First-principles data

When BaLaScIrSiO₃ (P4/nmm) is calculated with r²SCAN, the theoretical energy band gap is 0.0 eV.

When SiSe2 (C2/c) is calculated with r²SCAN+D4, the shear modulus μ is 13 GPa and the elastic modulus (E) is 33 GPa.

We ran r²SCAN+rVV10 on K2PbHgTe4 (I-42m) and found that its shear modulus μ is 11 GPa and its elastic modulus (E) is 28 GPa.

When Mo₂AlB₂ (I4̄m2) is calculated with r²SCAN, the net magnetic moment μ is 0.0 μB/atom.

When Zn₂SiO₄-III is calculated with HSE06, the smallest HSE06 direct gap between the first and second conduction bands near the band edge (up to 5 eV) is 1.68 eV.

In the lab, AgBiS2 (phase not stated) shows a band gap of 0.9 eV (reflectivity). We ran DD-RSH-CAM with spin-orbit coupling on AgBiS₂ (Fd3̄m) and found that its theoretical energy band gap is 1.0 eV.

When Ta₂CS (P6₃/mmc) is calculated with r²SCAN, the net magnetic moment μ is 0.0 μB/atom.

We ran the study of adsorption in the RPA (on RPBE's orbitals and r²SCAN+rVV10's structures) on Ir₂SiTe₃ (001) (P2₁) (sites: 1) and found that its ΔE_H* (RPA) is -0.55 eV.

As measured, NbTe2 (C2/m) has a density of 7.62 g/cm³. We ran r²SCAN+rVV10 on 2H-NbTe₂ and found that its D_calc is 7.02 g/cc, its energy relative to competing phases is -48 meV per atom, its cohesive energy is 4.47 eV atom⁻¹ and its DOS(E_F) is 0.47 per eV per atom.

When CsK₇ (Fm3̄m) is calculated with r²SCAN, the volume is 82 Å3/atom.

When NiAgAl (P4mm) is calculated with r²SCAN, the net magnetic moment μ is 0.0 μB/atom.

We ran r²SCAN on HfTi₃O₈ (P2₁) and found that its shear modulus μ is 84 GPa and its elastic modulus (E) is 223 GPa.